Calculated properties

crystal & symmetry & system & method & formation energy of a vacancy of the most electronegative species [eV] & net magnetic moment of the vacancy supercell relative to the pristine supercell [μ_B] \\
\hline
cubic HfSiO$_4$ & F-43m & neutral O vacancy (V$_{\mathrm{O}}$) & r²SCAN & 6.08 & 0.00 \\
monoclinic Ti$_5$VC$_4$ & C2/m & neutral C vacancy (Vac$_{\mathrm{C}}$) & r²SCAN & 1.05 & 0.00 \\
tetragonal AgHg$_2$GaS$_4$ & I-42m & neutral S vacancy (V$_{\mathrm{S}}$) & r2SCAN+rVV10 & 1.62 & 0.00 \\
monoclinic ZrTi$_5$C$_3$ & C2/m & neutral C vacancy (V$_{\mathrm{C}}$) & r²SCAN & 2.31 & 0.00 \\
MgVSi2O6 & C2/c & neutral O vacancy & r²SCAN & 5.83 & 0.00 \\
Zr5Si4 & P41212 & neutral Si vacancy & r²SCAN & 3.41 & 0.00 \\
monoclinic ordered TiGe$_{0.25}$Si$_{0.75}$ & P2$_1$/m & neutral Ge vacancy (V$_{\mathrm{Ge}}$) & r²SCAN & 2.54 & 1.2 \\
TaNb8 & I4/mmm & neutral Nb vacancy & r²SCAN & 2.96 & 0.00 \\
cubic Ni$_2$GeO$_4$ & Fd-3m & neutral O vacancy (V$_{\mathrm{O}}$) & r2SCAN+U & 4.36 & 0.00 \\
cubic ordered W$_{0.5}$Mo$_{0.5}$ & Fd-3m & neutral W vacancy (V$_{\mathrm{W}}$) & r²SCAN & 3.39 & 0.00 \\
Ti5Ge4 & Pnma & neutral Ge vacancy & r²SCAN & 2.80 & 0.00 \\